Calculated properties

NdTb3Zn2 [P21/m] by r2SCAN (remark: 4f levels left out) -> calculated energy gap 0.00 eV
PS2 [P21] by r2SCAN+rVV10 -> calculated energy gap 1.67 eV
LiMnAlF6 [P-31c] by r2SCAN+rVV10 -> calculated energy gap 4.61 eV
HfZr2Rh3 [P-3m1] by r2SCAN -> calculated energy gap 0.00 eV
LiBaP3O9·3H2O [P-1], start: r²SCAN by GW (G₀W₀@r2SCAN) -> calculated energy gap 9.26 eV
potassium monofluorophosphate (K2PO3F) [Pnma] by r2SCAN -> calculated energy gap 5.34 eV
Sc2O2S [P63/mmc], start: r²SCAN by GW (G₀W₀@r2SCAN) -> calculated energy gap 3.88 eV
Mg2BiN [R-3m] by HSE06 -> calculated energy gap 0.00 eV
fluorophenol (C6H5OF) [P21] by HSE06+D3 -> calculated energy gap 4.97 eV
Mg15HgIn4 [P4/mmm] by HSE06 -> calculated energy gap 0.00 eV
Cs2NaTlF6 [Fm-3m] by HSE06 -> calculated energy gap 5.66 eV
β-copper(II) hypophosphite by r2SCAN+rVV10 -> calculated energy gap 1.89 eV